Simulation summary

## Ti2TaSi2 in P4/mbm
DFT (PBEsol) results
resistivity at 300 K: 15.7 μΩ cm

## MgSc2Hf in P4/mmm
DFT (PBEsol) results
resistivity at 300 K: 56.2 μΩ cm